First-principles data

1. rhombohedral MgLu2HfO6 [R-3]: DFT-LDA (remark: doubtful: it includes the strain energy of another functional's geometry) formation energy -3.68 eV/atom
2. hexagonal SrAuAs [P6_3/mmc]: PET-OMAD-S (machine-learned potential) formation energy -0.92 eV/atom
3. orthorhombic FrCs3Pt2H4 [Amm2]: MS2 formation energy -0.24 eV/atom
4. tetragonal MgGeAs2 [I-42d]: GGA-PBEsol formation energy -0.23 eV/atom
5. Cu2MnSiSe4 [Fmm2]: r²SCAN (remark: doubtful: it includes the strain energy of another functional's geometry) formation energy -0.51 eV/atom
6. rhombohedral Ba2NF [R-3m]: DFT-LDA formation energy -2.00 eV/atom
7. Ti2Al3Ag3 [Pm]: PET-OMat-S (machine-learned potential) (remark: doubtful: the cells may differ in a second way, such as a distortion that only some of them made, so their differences needn't come from the stated change) formation energy -0.18 eV/atom
8. cubic MnPb4 [Im-3m]: DFT-LDA formation energy 0.35 eV/atom
9. Sr2Si3GeO10 [P-1]: MACE-MPA-0 (machine-learned potential) formation energy -2.78 eV/atom
10. orthorhombic Al3PAsSb [Imm2]: DFT-LDA formation energy -0.37 eV/atom
11. hexagonal RbYTe2 [P6_3/mmc]: GGA-PBEsol formation energy -1.39 eV/atom
12. Ga5P2Sb3 [I-4m2]: r²SCAN+D4 (remark: doubtful: it includes the strain energy of another functional's geometry) formation energy -0.26 eV/atom